First-principles data

At the HSE06 level, Ho2NBrCl2 (C2/m) (remark: 4f levels left out) shows a calculated direct gap Eg^dir of 3.51 eV. At the r²SCAN+rVV10 level, ordered Rb0.5Li0.5LaS2 (Cmcm) shows an energy offset between the first and second valence bands of 0.00 eV.